Q: What does AM05 give for SnTiRh2 (space group No. 139)?
A: The formation energy from the elements is -0.8 eV atom⁻¹.

Task: estimate the DFT-r2SCAN result for PdSe (space group No. 135).
Answer: formation energy from the elements -0.4 eV atom⁻¹

Task: estimate the DFT-HSE06 result for rocksalt CsH (space group No. 225).
Answer: formation energy from the elements -0.2 eV atom⁻¹
Experimentally, it has a formation enthalpy of -54 kJ/mol (cubic, 298 K).

Task: estimate the DFT-r2SCAN result for C40 TaSi2 (space group No. 181).
Answer: formation energy from the elements -0.5 eV atom⁻¹
As measured, TaSi2 (P6422) has a formation enthalpy of -27.9 kcal/mol, or -0.403 eV/atom (298 K).